Calculated properties

Crystal  Case  Method  W-Br distance (bond that the reaction breaks) [Å]  W-Br Mayer bond order (bond that the reaction breaks)  Al-H distance (bond that the reaction breaks) [Å]  Al-H Mayer bond order (bond that the reaction breaks)  W-H distance (bond that the reaction forms) [Å]  W-H Mayer bond order (bond that the reaction forms)
pre-reaction complex of the gas-phase ligand exchange WH3Br2 + AlH3 → WH4Br + AlH2Br  doublet  ωB97X-D3(BJ)  2.40  1.15  1.74  0.38  1.79  0.55